According to SCAN, SiGeO₄ (P6₃mc, #186) (remark: doubtful: it includes the strain energy of another functional's geometry) has an enthalpy of mixing ΔH_mix from the P63/mmc end members SiO₂ and GeO₂ of 7.364 meV atom⁻¹. At the DFT (LDA) level, SiGe₃O₈ (P3m1, #156) (remark: doubtful: the cell and its end members may not have kept one structure) shows an enthalpy of mixing ΔH_mix from the P63/mmc end members SiO₂ and GeO₂ of 13.01 meV atom⁻¹.